r2SCAN with independent particles and HSE06's gap run on orthorhombic InAlSiO4 [Pna21, No. 33] finished: ε∞ (IPA) = 3.64, νd = 10.8, variation of the optical absorption onset with polarisation = 0.11 eV, theoretical maximum solar cell efficiency for a film 500 nm thick = 1.3 %, α(589 nm) = 0.00 per μm
r2SCAN with independent particles and r2SCAN's gap run on chalcopyrite cadmium germanium diphosphide [I-42d, No. 122] finished: ε∞ (IPA) = 11.19, variation of the optical absorption onset with polarisation = 0.22 eV [experiment: electronic permittivity 9.85 (chalcopyrite)]